Simulation summary

CH2CC/Ir(100) by rev-vdW-DF2 -> nearest surface Ir distance from adsorbate C 1.96 angstrom, longest C–C bond in the adsorbed species 1.43 angstrom, C-H bond length of the adsorbed species 1.09 angstrom